Computed values

At the HSE06 level, the Li-Ge pair (Li_Ga–Ge_Ga) in wurtzite GaN (charge +1, spin 1, about C1 symmetry, nucleus: Ga with 4 N at 1.93 to 1.95 Å, 3.88 Å from the atom with the most spin) (remark: the isotropic part lacks core polarization) shows a principal ⁶⁹Ga hyperfine value (smallest in size) of -52.3 MHz, a principal ⁶⁹Ga hyperfine value (middle in size) of -55.1 MHz and a principal ⁶⁹Ga hyperfine value (largest in size) of -56.1 MHz.

According to DD-PBE0 on HSE06 geometries, the vacancy-Si pair (V_O–Si_Ge) in rutile GeO2 (space group P42/mnm) (charge +1, spin 1/2, about C2v symmetry, nucleus: O with 3 Ge at 1.87 to 1.93 Å, 1.87 Å from the atom with the most spin) (remark: this charge is never the stable one) has an isotropic ¹⁷O hyperfine coupling a of -164 MHz, an axial ¹⁷O hyperfine coupling b (A∥ = a + 2b) of -15.8 MHz, a quadrupole coupling eQVzz/h of ¹⁷O of 8.98 MHz and a net spin on the atom (in its Voronoi cell) of 0.107 electrons.

According to r²SCAN ΔSCF on HSE06 geometries, a Hf atom (bonded to 7 O at 2.06 to 2.23 Å; bonded to the added O; 2.3 Å into the amorphous HfO2 from the interface) at a Si dangling bond (backed by three Si) with added O (charge -1; 0.1 Å into the amorphous HfO2 from the interface) in a stack of HfO2 on Si(001) (remark: atoms' shifts narrowly missed their lab check; one small model of the interface; the frozen core made Hf's shifts 21% too large in test molecules) has a core-level Hf 4f binding-energy shift (relative to the same atom without the defect) of -0.27 eV.

According to binary-encounter-Bethe (BEB) theory on G0W0 levels//ωB97X-D3(BJ), gaseous Ru(PhEt)(chd) (name: (1,3-cyclohexadiene)(ethylbenzene)ruthenium) (remark: not checked against measurements) has a total electron-impact ionization cross section at 50 eV of 43.5 Å², a total electron-impact ionization cross section at 70 eV of 45.2 Å², a total electron-impact ionization cross section at 100 eV of 43.5 Å², a total electron-impact ionization cross section at 200 eV of 34.1 Å², a total electron-impact ionization cross section at 500 eV of 19.8 Å² and a total electron-impact ionization cross section at 1000 eV of 12.0 Å².

At the binary-encounter-Bethe (BEB) theory on G0W0 levels//ωB97X-D3(BJ) level, gaseous GeClBr (name: bromochlorogermylene) (remark: not checked against measurements) shows an electron-impact ionization rate coefficient (Maxwellian electrons, kT = 2 eV) of 3.7e-16 m³/s, an electron-impact ionization rate coefficient (Maxwellian electrons, kT = 3 eV) of 3.1e-15 m³/s, an electron-impact ionization rate coefficient (Maxwellian electrons, kT = 5 eV) of 2e-14 m³/s and an electron-impact ionization rate coefficient (Maxwellian electrons, kT = 10 eV) of 9.4e-14 m³/s.

At the r²SCAN on HSE06 geometries level, the Ta-Ga pair (Ta_Zr–Ga_Zr) in monoclinic ZrO2 (space group P21/c) (charge -1, spin 1/2, about C1 symmetry, nucleus: Zr with 7 O at 2.06 to 2.33 Å, 3.27 Å from the atom with the most spin) (remark: hardly checked against measurements for such a metal; the isotropic part lacks core polarization; in a test radical the isotropic part was over 25% off the all-electron value) shows an axial ⁹¹Zr hyperfine coupling b (A∥ = a + 2b) of 2.09 MHz.

At the rev-vdW-DF2 on r²SCAN+rVV10 geometries level, Sc adatom on free-standing 1L 1H-MoSe2 with a V_Mo + 3V_Se defect complex of adjacent sites, cut from the upper face (remark: the same calculation in r2SCAN+rVV10 missed its lab check) shows a binding energy (at its deepest site, against the free atom, positive if bound) of 6.18 eV and an energy relative to an adatom on the pristine sheet (at its deepest site) of -4.30 eV.

According to optB88-vdW//rev-vdW-DF2, the reaction 1/3 AlH3(N(CH3)3)(g) + 1/3 [CuI]3(g) → Cu(s) + 1/3 AlI3(g) + 1/3 N(CH3)3(g) + 1/2 H2(g) (remark: this method missed its lab check, putting depositions too far uphill) has an electronic reaction energy of -0.74 eV, a reaction free energy with each gas at 1 bar (200 °C) of -0.99 eV, a reaction free energy with each gas at 1 bar (300 °C) of -1.04 eV and a reaction free energy with each gas at 1 bar (400 °C) of -1.09 eV.

According to LAK on r²SCAN geometries, an In atom (neighbours O at 2.11, 2.13, 2.16, 2.23, 2.24 and 2.27 Å; nearest metal Ga at 3.03 Å; 5.25 Å from the defect) at an O vacancy (charge +1; the missing O was bonded to 2 Ga and 1 Zn; nearest metals Ga at 1.7 Å, Ga at 2.5 Å, Zn at 2.6 Å, Ga at 2.9 Å and Ga at 3.5 Å) in amorphous In-Ga-Zn oxide (In:Ga:Zn = 1:4:1) (remark: a learned potential made the glass; it may ionize in a larger cell; this form is never the stable one in HSE06) has a net s spin on the atom (in its PAW sphere) of 0.003 electrons, a net p spin on the atom (in its PAW sphere) of 0.001 electrons and a net d spin on the atom (in its PAW sphere) of 0.000 electrons.

At the HSE06-D3(BJ)//r²SCAN+rVV10 level, the etch step (*NH)2(*O)Si(OH) + HF(g) + H2O(g) → (*NH)2SiF(OH) + *OH + H2O(g) (HF breaking the Si-O back bond, with H2O as the proton's relay) on a-Si2N2O slab carrying 1.7 NH2, 3.4 OH and 3.4 NH per nm² of surface (at the Si that starts bonded to O at 1.62, O at 1.66, N at 1.70 and N at 1.73 Å, whose 1.66 Å bond breaks, 1.18 nm² cell) (remark: not checked against measurements; one patch of a glass that a learned potential made; one site of one small amorphous model; the surface is metastable, as it has a lower form) shows a co-adsorption energy of both molecules before reaction (negative if bound) of -1.50 eV.

At the DD-PBE0 level, oxygen vacancy in amorphous In–Ga–Zn–O (In:Ga:Zn = 1:3:6) (remark: a learned potential made the glass; not checked against measurements) shows a standard deviation over sites of the lowest single-hop barrier (charge +2, the vacancy moves) of 0.27 eV.

At the r2SCAN level, an O atom (bonded to 4 Zn; 2.90 Å from the defect) at an O vacancy with one H 2.1 Å away (charge -1; as H on metal; the missing O was bonded to 2 In and 2 Zn; the metals nearest to the vacant site are In at 1.4 Å, Zn at 2.2 Å, Zn at 2.6 Å, Zn at 2.7 Å and In at 2.7 Å) in amorphous In-Ga-Zn oxide (In:Ga:Zn = 5:1:6) (remark: such values missed their lab check; a learned potential made the glass; the structure isn't a minimum in HSE06; it may ionize in a larger cell; metals trap two of the electrons, and in HSE06 such forms are almost never as stable as charge +1) shows a quadrupole coupling C_Q of ¹⁷O of 3.43 MHz and a field-gradient asymmetry η of 0.70.

At the rev-vdW-DF2 level, the reaction AlH3(N(CH3)3)* → AlH3* + N(CH3)3* on Al/Ir-terminated IrAl(110) precovered with 2.9 PF3 per nm² (1.02 nm² cell) (remark: this method missed its lab check on clean surfaces' barriers; a bond is so stretched that an adsorbate may be little more than its pieces; it may split as it lands; only an estimate, as no saddle converged) shows an activation barrier from the adsorbed reactant of 0.90 eV.

At the rev-vdW-DF2 on r²SCAN+rVV10 geometries level, the reaction Si-N + HBr → Si-Br + H-N of one molecule with one Si-N bond in amorphous phase of Si4O5N2 (at one 1.75 Å bond picked for a low product, with the attacked Si bonded to 2 O and 2 N, and the leaving N to 3 Si at angles of 88° and 137° to the bond) (remark: the same calculation in r2SCAN+rVV10 missed its lab check on reaction energies; a learned potential made the glass) shows a reaction energy (from the free gas and the empty glass, negative if favourable) of -1.46 eV.

According to rev-vdW-DF2, Co(acac)3 adsorbed on Si-terminated CoSi2(111) precovered with 2.0 N(CH3)2 per nm² (1.49 nm² cell, acac: acetylacetonate) (remark: this method missed its lab check on clean surfaces) has an adsorption energy (negative if bound) of -0.96 eV.

At the r²SCAN on HSE06 geometries level, Ga on Al's site next to interstitial Cu in alpha-Al2O3 (space group R-3c) (charge 0, spin 1/2, about C3 symmetry, nucleus: Cu with 1 Ga at 2.10 Å, 6 O at 2.12 to 2.17 Å and 1 Al at 2.28 Å, part of the defect, 2.1 Å from the atom with the most spin) (remark: transition-metal guests' couplings missed their lab check; this charge is never the stable one; much of the isotropic part may be the PAW potential's error; the orbital term is left out, and may be large) shows an isotropic ⁶³Cu hyperfine coupling a of 972 MHz.

At the ωB97X-D3(BJ) level, the initial complex of InH2(CH3) with BH3 on the gas-phase ligand-exchange pathway to InH3 + BH2CH3 (singlet) shows a In-C distance (bond that the reaction breaks) of 2.12 Å, a In-C Mayer bond order (bond that the reaction breaks) of 1.08, a B-H distance (bond that the reaction breaks) of 1.28 Å, a B-H Mayer bond order (bond that the reaction breaks) of 0.63, a In-H distance (bond that the reaction forms) of 1.98 Å and a In-H Mayer bond order (bond that the reaction forms) of 0.32.

At the rev-vdW-DF2 level, the band of the C-C stretch of CH bonded to two C (mixed with the bend of CH bonded to two C; the 2nd highest in wavenumber of 4 such; one mode per cell) at the reacting site after the step Si-H* + SiPh(OMe)3 → Si-SiPh(OMe)2* + MeOH on Si(100)-(2×1), with one H on each dimer atom (1.2 nm² cell) (remark: the product may have lower forms) shows a harmonic wavenumber of 1333 cm-1.

At the r2SCAN level, an O atom (bonded to 2 In, 1 Ga and 1 Zn; 2.82 Å from the defect) at an O vacancy (charge 0; the missing O was bonded to 2 In, 1 Ga and 1 Zn; nearest metals Zn at 1.5 Å, Ga at 1.6 Å, In at 2.7 Å, In at 2.7 Å and Zn at 3.2 Å) in amorphous mixed oxide of indium, gallium and zinc in the atomic proportions 2:1:2 (remark: not checked against measurements; a learned potential made the glass; with the core hole its sign may differ) shows an initial-state O 1s binding-energy shift (relative to its element's mean in the defect-free film) of 0.41 eV and an initial-state O 1s binding-energy shift (relative to the same atom without the defect) of -0.01 eV.

At the BEEF-vdW on rev-vdW-DF2 geometries level, an ordered monolayer of the alcohol C10H5F17O (R-OH → RO* + ½ H2, R = 1H,1H,2H,2H-perfluorodecyl) on bare Au(111) (remark: this kind of calculation missed its lab check; without the herringbone reconstruction) shows a packing density with the lowest energy per molecule (out of 2.29, 2.75 and 3.43) of 3.43 molecules/nm².

At the harmonic transition-state theory on RPBE//rev-vdW-DF2 level, CHCCH(CH)O* dissociation into CHCHO* and CHC* on Ir(100) shows a log10 of the forward rate constant in s⁻¹ (200 °C) of 7.9, a log10 of the forward rate constant in s⁻¹ (300 °C) of 8.9, a log10 of the forward rate constant in s⁻¹ (400 °C) of 9.6 and a log10 of the backward rate constant in s⁻¹ (300 °C, per site at unit coverages) of 1.0.

According to a mean-field microkinetic model on rev-vdW-DF2 (worse than guessing on published processes), Co on Co(0001) by thermal ALD, CoCp(CO)2 pulse then H2O pulse (doses: 10 Pa for 2 s then 100 Pa for 10 s, with 5 s purges) (remark: this model missed its lab check; may miss an oxide, with no Hubbard U; the model has no sink for the precursor's carbon, so any that stays limits growth; self-limited growth) has a net Co growth per cycle (300 °C) of 3.5 atoms/nm² and a net Co growth per cycle (400 °C) of 3.7 atoms/nm².

At the binary-encounter-Bethe (BEB) theory on G0W0 levels//ωB97X-D3(BJ) level, gaseous CBr2I (name: dibromoiodomethyl radical) (remark: this method missed its lab check) shows a peak total electron-impact ionization cross section of 15.9 Å².

At the r2SCAN level, an O atom (bonded to 3 In; 2.72 Å from the defect) at an O vacancy holding two H (charge 0; as two H on metals; the missing O was bonded to 4 In; nearest metals In at 2.0 Å, In at 2.2 Å, In at 2.3 Å, In at 2.4 Å and In at 3.3 Å) in amorphous In2O3 (remark: not checked against measurements; a learned potential made the glass; with the core hole its sign may differ) shows an initial-state O 1s binding-energy shift (relative to its element's mean in the defect-free film) of -0.08 eV and an initial-state O 1s binding-energy shift (relative to the same atom without the defect) of -0.31 eV.